{"formula": "amorphous Ge44Ti37Si19 oxide", "xc": "r2SCAN+rVV10", "remark": "a learned potential made the glass", "material density [g/cc]": 3.275, "elastic modulus (E) [GPa]": 54.1, "average number of nearest neighbors per cation": 4.28, "bond length (mean) [Å]": 1.763, "formation energy [eV atom⁻¹]": -2.51}
{"formula": "amorphous Ge52Zr30Ti18 oxide", "xc": "r2SCAN+rVV10", "remark": "a learned potential made the glass", "material density [g/cc]": 4.398, "elastic modulus (E) [GPa]": 82.8, "average number of nearest neighbors per cation": 4.95, "bond length (mean) [Å]": 1.923, "formation energy [eV atom⁻¹]": -2.56}
{"formula": "amorphous Ga8Ge7Se85", "xc": "r2SCAN+rVV10", "remark": "a learned potential made the glass", "material density [g/cc]": 4.285, "elastic modulus (E) [GPa]": 14.9, "⟨CN⟩": 2.35, "bond length (mean) [Å]": 2.381, "formation energy [eV atom⁻¹]": -0.0954}
{"formula": "a-TiO2–ZrO2–La2O3 (44.4 mol% TiO2, 38.6 mol% ZrO2, 17 mol% La2O3)", "xc": "r2SCAN+rVV10", "remark": "a learned potential made the glass", "material density [g/cc]": 5.264, "elastic modulus (E) [GPa]": 121, "average number of nearest neighbors per cation": 6.49, "bond length (mean) [Å]": 2.206, "formation energy [eV atom⁻¹]": -3.60}
{"formula": "a-Al2O3–La2O3–SiO2 (43.9 mol% Al2O3, 31.6 mol% La2O3, 24.6 mol% SiO2)", "xc": "a learned potential", "mass density ρm [g/cc]": 4.262, "atomic number density ρ0 [atoms/nm³]": 71.30, "coordination number averaged over all cations": 5.221}
{"formula": "a-SnO2–In2O3–Al2O3 (78.8 mol% SnO2, 15.8 mol% In2O3, 5.5 mol% Al2O3)", "xc": "r2SCAN+rVV10", "remark": "a learned potential made the glass", "material density [g/cc]": 6.396, "elastic modulus (E) [GPa]": 119, "average number of nearest neighbors per cation": 5.74, "bond length (mean) [Å]": 2.077, "formation energy [eV atom⁻¹]": -1.86}
{"formula": "a-SiO2–Al2O3–La2O3 (75 mol% SiO2, 17.5 mol% Al2O3, 7.5 mol% La2O3)", "xc": "a learned potential", "mass density ρm [g/cc]": 2.853, "atomic number density ρ0 [atoms/nm³]": 68.86, "coordination number averaged over all cations": 4.397}
{"formula": "a-Hf0.62Si0.38O1.06N0.62", "xc": "r2SCAN+rVV10", "remark": "a learned potential made the glass", "material density [g/cc]": 7.307, "elastic modulus (E) [GPa]": 143, "average number of nearest neighbors per cation": 5.23, "bond length (mean) [Å]": 2.001, "formation energy [eV atom⁻¹]": -2.65}
{"formula": "a-Al2O3–Sc2O3 (51 mol% Al2O3, 49 mol% Sc2O3)", "xc": "r2SCAN+rVV10", "remark": "a learned potential made the glass", "material density [g/cc]": 3.510, "elastic modulus (E) [GPa]": 137, "average number of nearest neighbors per cation": 5.18, "bond length (mean) [Å]": 1.972, "formation energy [eV atom⁻¹]": -3.51}
{"formula": "a-Al0.56Si0.38Ti0.06O1.01N0.47", "xc": "a learned potential", "mass density ρm [g/cc]": 2.891, "atomic number density ρ0 [atoms/nm³]": 84.06, "coordination number averaged over all cations": 4.235}
{"formula": "a-Al2O3–Nb2O5–HfO2 (32.8 mol% Al2O3, 31.1 mol% Nb2O5, 36.1 mol% HfO2)", "xc": "r2SCAN+rVV10", "remark": "a learned potential made the glass", "material density [g/cc]": 5.209, "elastic modulus (E) [GPa]": 119, "average number of nearest neighbors per cation": 5.41, "bond length (mean) [Å]": 1.952, "formation energy [eV atom⁻¹]": -3.16}
{"formula": "amorphous hafnium silicon aluminum oxynitride (Si/(Hf+Si+Al) = 0.34, Al/(Hf+Si+Al) = 0.11, N/(N+O) = 0.5)", "xc": "r2SCAN+rVV10", "remark": "a learned potential made the glass", "material density [g/cc]": 7.147, "elastic modulus (E) [GPa]": 166, "average number of nearest neighbors per cation": 5.14, "bond length (mean) [Å]": 2.001, "formation energy [eV atom⁻¹]": -2.39}
{"formula": "a-SiO2–Al2O3–TiO2–B2O3 (81.5 mol% SiO2, 5.4 mol% Al2O3, 9.8 mol% TiO2, 3.3 mol% B2O3)", "xc": "r2SCAN+rVV10", "remark": "a learned potential made the glass", "material density [g/cc]": 2.318, "elastic modulus (E) [GPa]": 57.8, "average number of nearest neighbors per cation": 3.99, "bond length (mean) [Å]": 1.642, "formation energy [eV atom⁻¹]": -2.96}
{"formula": "amorphous Zr67Ti33", "xc": "r2SCAN", "remark": "a learned potential made the glass", "material density [g/cc]": 5.991, "⟨CN⟩": 12.2, "bond length (mean) [Å]": 3.106, "formation energy [eV atom⁻¹]": 0.136}
{"formula": "a-In2O3–SnO2–SiO2 (32.5 mol% In2O3, 49 mol% SnO2, 18.5 mol% SiO2)", "xc": "r2SCAN+rVV10", "remark": "a learned potential made the glass", "material density [g/cc]": 6.143, "elastic modulus (E) [GPa]": 108, "average number of nearest neighbors per cation": 5.50, "bond length (mean) [Å]": 2.070, "formation energy [eV atom⁻¹]": -1.94}
{"formula": "amorphous In33Ga26Sn22Zn19 oxide", "xc": "r2SCAN+rVV10", "remark": "a learned potential made the glass", "material density [g/cc]": 6.216, "elastic modulus (E) [GPa]": 108, "average number of nearest neighbors per cation": 5.18, "bond length (mean) [Å]": 2.050, "formation energy [eV atom⁻¹]": -1.79}
{"formula": "amorphous Ta39Ba38Zr15Si8 oxide", "xc": "r2SCAN+rVV10", "remark": "a learned potential made the glass", "material density [g/cc]": 6.068, "elastic modulus (E) [GPa]": 58.5, "average number of nearest neighbors per cation": 6.26, "bond length (mean) [Å]": 2.348, "formation energy [eV atom⁻¹]": -3.27}
{"formula": "a-SiO2–B2O3–Na2O (87.6 mol% SiO2, 9 mol% B2O3, 3.4 mol% Na2O)", "xc": "r2SCAN+rVV10", "remark": "a learned potential made the glass", "material density [g/cc]": 2.165, "elastic modulus (E) [GPa]": 55.3, "average number of nearest neighbors per cation": 3.91, "bond length (mean) [Å]": 1.657, "formation energy [eV atom⁻¹]": -2.88}
{"formula": "a-Hf0.91La0.09O0.94N0.68", "xc": "r2SCAN+rVV10", "remark": "a learned potential made the glass", "material density [g/cc]": 9.545, "elastic modulus (E) [GPa]": 150, "average number of nearest neighbors per cation": 5.94, "bond length (mean) [Å]": 2.169, "formation energy [eV atom⁻¹]": -2.84}
{"formula": "Fe75Nb6Al5B14 metallic glass (at.%)", "xc": "r2SCAN", "remark": "a learned potential made the glass", "material density [g/cc]": 7.282, "⟨CN⟩": 12.3, "bond length (mean) [Å]": 2.536, "formation energy [eV atom⁻¹]": 0.0337}
{"formula": "a-Ge47Te14Se39 (at.%)", "xc": "r2SCAN+rVV10", "remark": "a learned potential made the glass", "material density [g/cc]": 4.982, "elastic modulus (E) [GPa]": 29.2, "⟨CN⟩": 2.90, "bond length (mean) [Å]": 2.542, "formation energy [eV atom⁻¹]": -0.0850}
{"formula": "a-Si0.7Al0.3O0.64N0.81", "xc": "r2SCAN+rVV10", "remark": "a learned potential made the glass", "material density [g/cc]": 2.929, "elastic modulus (E) [GPa]": 185, "average number of nearest neighbors per cation": 4.09, "bond length (mean) [Å]": 1.750, "formation energy [eV atom⁻¹]": -1.89}
{"formula": "a-Ga30Ge28Se42 (at.%)", "xc": "r2SCAN+rVV10", "remark": "a learned potential made the glass", "material density [g/cc]": 4.943, "elastic modulus (E) [GPa]": 49.0, "⟨CN⟩": 3.46, "bond length (mean) [Å]": 2.472, "formation energy [eV atom⁻¹]": -0.314}
{"formula": "amorphous Sb46Te29S25", "xc": "r2SCAN+rVV10", "remark": "a learned potential made the glass", "material density [g/cc]": 5.282, "elastic modulus (E) [GPa]": 21.3, "⟨CN⟩": 2.61, "bond length (mean) [Å]": 2.742, "formation energy [eV atom⁻¹]": -0.0681}
{"formula": "a-Ga2O3–ZnO (61.3 mol% Ga2O3, 38.7 mol% ZnO)", "xc": "r2SCAN+rVV10", "remark": "a learned potential made the glass", "material density [g/cc]": 5.197, "elastic modulus (E) [GPa]": 99.9, "average number of nearest neighbors per cation": 4.38, "bond length (mean) [Å]": 1.903, "formation energy [eV atom⁻¹]": -1.91}
{"formula": "a-Sb26Te74 (at.%)", "xc": "r2SCAN+rVV10", "remark": "a learned potential made the glass", "material density [g/cc]": 5.905, "elastic modulus (E) [GPa]": 21.7, "⟨CN⟩": 2.61, "bond length (mean) [Å]": 2.913, "formation energy [eV atom⁻¹]": 0.0377}
{"formula": "amorphous Al88Sr12 oxide", "xc": "r2SCAN+rVV10", "remark": "a learned potential made the glass", "material density [g/cc]": 3.307, "elastic modulus (E) [GPa]": 129, "average number of nearest neighbors per cation": 4.83, "bond length (mean) [Å]": 1.963, "formation energy [eV atom⁻¹]": -3.24}
{"formula": "a-Al0.57Zr0.22Hf0.21O0.69N0.69", "xc": "r2SCAN+rVV10", "remark": "a learned potential made the glass", "material density [g/cc]": 5.548, "elastic modulus (E) [GPa]": 177, "average number of nearest neighbors per cation": 5.01, "bond length (mean) [Å]": 2.008, "formation energy [eV atom⁻¹]": -2.40}
{"formula": "a-SnO2–In2O3–GeO2 (70.7 mol% SnO2, 19.8 mol% In2O3, 9.6 mol% GeO2)", "xc": "r2SCAN+rVV10", "remark": "a learned potential made the glass", "material density [g/cc]": 6.529, "elastic modulus (E) [GPa]": 112, "average number of nearest neighbors per cation": 5.73, "bond length (mean) [Å]": 2.082, "formation energy [eV atom⁻¹]": -1.76}
{"formula": "amorphous Ta11Te89 oxide", "xc": "r2SCAN+rVV10", "remark": "a learned potential made the glass", "material density [g/cc]": 5.849, "elastic modulus (E) [GPa]": 50.2, "average number of nearest neighbors per cation": 4.25, "bond length (mean) [Å]": 1.965, "formation energy [eV atom⁻¹]": -1.33}
{"formula": "a-ZnO–In2O3–SnO2–Al2O3 (48.8 mol% ZnO, 13.1 mol% In2O3, 26.2 mol% SnO2, 11.9 mol% Al2O3)", "xc": "r2SCAN+rVV10", "remark": "a learned potential made the glass", "material density [g/cc]": 5.710, "elastic modulus (E) [GPa]": 114, "average number of nearest neighbors per cation": 4.97, "bond length (mean) [Å]": 2.018, "formation energy [eV atom⁻¹]": -1.98}
{"formula": "amorphous Si35Ge28Sb7Te30", "xc": "r2SCAN+rVV10", "remark": "a learned potential made the glass", "material density [g/cc]": 4.621, "elastic modulus (E) [GPa]": 47.5, "⟨CN⟩": 3.34, "bond length (mean) [Å]": 2.523, "formation energy [eV atom⁻¹]": 0.116}